SiO2(101) (α-cristobalite, 4.9 single silanols/nm²), band of the C-H stretch of CH2 bonded to C and N (the 3rd highest in wavenumber of 3 such; 2 modes per cell) at the reacting site after the step O-H* + SiMe3(NC4H8) → O-SiMe2(NC4H8)* + CH4, computational cell 1.6 nm² in area by rev-vdW-DF2 (remark: not checked against measurements; the product may have lower forms) -> absolute IR intensity A per cell (E-field perpendicular to the surface) 37 km/mol